First-principles data

| formula | system | theory | shortest bond length Ir-Ir [Å] | longest bond length Ir-Ir [Å] | bond length Ir-F (to the adsorbate) [Å] |
|---|---|---|---|---|---|
| bare Ir(111) slab | surface Ir atom (bonded to 9 Ir, and to F of the adsorbate; level with the adsorbate-free surface's top heavy atom; one of 2 alike) beside intact adsorbed TaF5, coverage 0.98 per nm² | r2SCAN+rVV10 | 2.66 | 2.76 | 2.19 |